Simulation summary

GGA-PBEsol predicts that Cs2GeCl6 (space group Fm-3m, cubic) ((001) biaxial strain, ε = -0.75%) has a lowest optical phonon frequency at Γ (imaginary shown as negative) of 49.92 1/cm, a mean high-frequency relative permittivity of 3.018 and a direction-averaged n(0) of 1.737. When unstrained Cs2GeCl6 (I1_1, Fm-3m) is measured, the refractive index is 1.68 (at 589 nm).

PET-OMat-S (machine-learned potential) gives WAsO4 (space group I41/a, tetragonal) an atomic volume of 11.0 Å³ per atom.

GGA-PBE predicts that PdNiGeSi (space group Pmn21, orthorhombic) has a density of states within about 0.2 eV of the Fermi energy of 0.264 states/eV per atom.

GGA-PBE gives Ag (space group Fm-3m, cubic) a bulk modulus K of 92 GPa. Experimentally, Ag (Fm-3m) has a bulk modulus of 100 GPa (fcc, commercial purity).

PET-OMAD-S (machine-learned potential) gives RhCu2Al6 (space group P2/m, monoclinic) an atomic volume of 16.1 Å³ per atom.

GGA-PBE gives TaMoS2Se2 (space group P-6m2) (remark: doubtful: it includes the strain energy of another functional's geometry) a formation enthalpy of -0.86 eV/atom.

GGA-PBEsol gives ordered Cd0.5Zn0.5Te (space group P-4m2, tetragonal) (uniaxial [001] strain of -0.8%) an electron effective mass of 0.07 m_e.

r²SCAN gives CaZnO2 (space group R3m, rhombohedral) an electron effective mass of 0.29 m_e.